orthorhombic PtNiCuRu (No. 44) | r²SCAN-L (remark: doubtful: it includes the strain energy of another functional's geometry) | alloy formation enthalpy from the P4mm parent compounds PtNiCu2 and PtNiRu2: 122.0 meV per atom
Pt2Ni2Cu3Ru (I4mm) | rVV10 (remark: doubtful: it includes the strain energy of another functional's geometry) | alloy formation enthalpy from the P4mm parent compounds PtNiCu2 and PtNiRu2: 112.7 meV per atom